Simulation summary

* Sr₄Al₃InSn₄ in P3m1: r²SCAN density of states within about 0.4 eV of the Fermi level 0.205 states/eV per atom, energy of mixing from SrInSn and SrAlSn in the P63/mmc structure 6.798 meV/atom